First-principles data

HSE06 run on Li2MnIrO6 in C2 finished: largest absolute integrated magnetization in any Mn atomic sphere = 2.64 μB, largest absolute integrated magnetization in any Ir atomic sphere = 1.17 μB, largest absolute integrated magnetization in any O atomic sphere = 0.26 μB
r²SCAN run on SrAg2GaSn in #44 finished: incompressibility = 58 GPa
r²SCAN run on La3NbO4S3 in #33 finished: mean atoms-in-molecules (AIM) charge on La = 2.07 e, mean atoms-in-molecules (AIM) charge on Nb = 2.64 e, mean atoms-in-molecules (AIM) charge on O = -1.26 e, mean atoms-in-molecules (AIM) charge on S = -1.26 e
r²SCAN run on La5CoGe2 in Pbam finished: computed band gap = 0.00 eV
r²SCAN run on Tb2BiO2 in #139 finished: real part of the relative permittivity at 633 nm = 0.46, Im(ε) at 633 nm = 0.45
r²SCAN run on MgRhPdGe in #216 finished: density of states at the Fermi energy = 0.65 per eV per atom
r2SCAN+rVV10 run on BaAl in R-3m finished: ratio of absorption cross-section to particle volume for a small sphere suspended in water at wavelengths of 400 to 700 nm = 28 μm²/μm³, ratio of absorption cross-section to particle volume for a small sphere suspended in water at wavelengths of 700 to 1350 nm = 8.8 μm²/μm³
r2SCAN+U run on Ni(VO)2(PO4)2·4H2O in I4/m finished: effective density of states for holes at T = 300 K = 3e+20 per cm³, spacing between the uppermost valence band and the next one of like spin = 0.02 eV, energy offset to the valence-band maximum of the other spin channel = 1.21 eV
r²SCAN run on ErNi4B in #191 (remark: metallic, and in good metals electrons carry most of the heat) finished: carrier thermal conductivity at 300 K according to the Wiedemann–Franz law = 40 W m⁻¹ K⁻¹, bulk-to-shear modulus ratio = 2.09, longitudinal speed of sound = 5.55 km s⁻¹, shear wave velocity = 3.00 km s⁻¹, average sound velocity = 3.35 km s⁻¹, Debye temperature = 436 K, minimum lattice thermal conductivity κ_min = 1.2 W m⁻¹ K⁻¹
r²SCAN run on Mg6Rh2Cu in #136 finished: computed band gap = 0.00 eV
r²SCAN run on LaRuAl3 in #194 finished: bare Drude plasma energy = 1.88 eV, unscreened plasma energy (minimum over polarisation directions) = 1.54 eV, energy of the lowest-lying plasmon = 14.52 eV, solar energy absorption of an opaque layer = 49 %, T_vis of a 10 nm film = 25 %, spectral width of the indefinite-permittivity range = 0.00 eV
r²SCAN run on Fe2Pt8Ga in #12 finished: resistivity–mean free path product along the worst axis = 19.9 ×10⁻¹⁶ Ω m², degree of transport spin polarisation = 40 %
r²SCAN run on CuMnFe4O8 in #216 finished: average manganese spin moment with its induced spin polarisation included = 4.68 μB, average iron spin moment with its induced spin polarisation included = 4.66 μB
r2SCAN+rVV10 run on MnV2Se4S2 in #160 finished: computed band gap = 0.00 eV
r²SCAN run on Ti4FeIr3 in #139 finished: net spin moment = 0.00 μ_B/atom
r2SCAN+U+rVV10 run on K2HgMnCl6 in #2 finished: computed band gap = 1.65 eV